When Zr at infinite dilution in hcp hafnium is calculated with r2SCAN, the E_sol(Zr_Hf) is 0.03 eV, the Hf-site substitutional solution enthalpy of Zr at solute saturation is 0.07 eV and the Zr_Hf defect relaxation volume ΔV_rel is 1.1 Å³.